GGA-PBE predicts that Nb$_{4}$VTaN$_{6}$ [P$\bar{6}$2m, no. 189] (remark: doubtful: it includes the strain energy of another functional's geometry) has a formation energy referenced to the P$\bar{6}$2m phases of TaNb$_{2}$N$_{3}$ and VNb$_{2}$N$_{3}$ of -2.885 meV per atom.